First-principles data

At the r2SCAN meta-GGA level, InZrPt2 [Pmmn, orthorhombic] shows a L* of 76, an a* value of 1, a CIELAB b* of 2 and a C*_ab of 2.